Computed values

Task: estimate the r2SCAN+D3(BJ) result for CdN3 (P21/c, monoclinic).
Answer: mean atomic volume 15 Å^3/atom